Formula & Space group & System & Method & Remark & Result \\
\hline
TaP & I4₁md & freestanding 1.09 nm (112) film, asymmetric slab of 10 atomic layers, Ta-terminated top surface, T = 300 K, transport along [111̄] & PBEsol on rescaled r²SCAN geometries & not checked against measurements; functionals differ widely on its moments & ballistic conductance per width (Fermi level shifted by -0.2 eV) 3.66 G₀/nm; ballistic conductance per width (Fermi level shifted by -0.1 eV) 3.38 G₀/nm; ballistic conductance per width (Fermi level shifted by +0.1 eV) 2.84 G₀/nm; ballistic conductance per width (Fermi level shifted by +0.2 eV) 3.45 G₀/nm \\
Ba-site-substituted BaTiO₃ in the perovskite structure (1 Mg per 8 f.u.) & - & P4mm, stress-free, axes apc ≤ bpc ≤ cpc & PBEsol on r²SCAN+rVV10 geometries & not checked against measurements & mean Born effective charge of Ba along a 2.73 e; mean Born effective charge of Ba along b 2.73 e; mean Born effective charge of Ba along c 2.88 e; mean Born effective charge of Mg along a 2.24 e; mean Born effective charge of Mg along b 2.24 e; mean Born effective charge of Mg along c 2.16 e \\